First-principles data

crystal; space group; case; method; remark; theoretical smallest direct gap [eV]
SnGe3SSe3; No. 6; -; GW (G₀W₀@PBE); -; 1.211
Rb3Bi; No. 225; under 2 GPa; HSE06+D3(BJ); -; 1.318
GeTe; -; two-dimensional crystal, +1.5% equibiaxial in-plane strain; HSE06@PBE; -; 1.121
InGaS2; -; two-dimensional crystal, constrained to the InGaSe2 lattice; HSE06@PBE; -; 2.124
In2GaAlO6; No. 8; -1% (001) biaxial strain; HSE06@PBE; -; 3.518
Si3As4; P31c; -2.4% biaxial strain in the (0001) plane; PBE+D3; -; 0.355
LuAlO3; No. 161; +0.8% (0001) biaxial strain; HSE06@PBE; -; 6.873
SnGeS4; -; sheet; GGA-PBEsol; -; 1.124
Sr2PbTi3O9; No. 123; under 16 GPa; LDA; -; 2.117
Ga4PAsSb2; No. 82; -; HSE06@PBE; -; 1.465
SiGe; No. 15; -; MS2; -; 1.038
Si5Ge3; P-43m; -; PBE0@PBE; -; 1.659
Cd2STe; No. 156; (0001)-plane biaxial strain: +4.5%, cell clamped out of plane; B3LYP; -; 1.252
W3SeO12; No. 25; -; PBE0; -; 3.139
CsSrCl3; No. 8; uniaxial [100] strain of +0.75%; optB88-vdW; doubtful; 5.188
CuAu-ordered GaAlN2; No. 115; -; HSE06@PBE; -; 4.168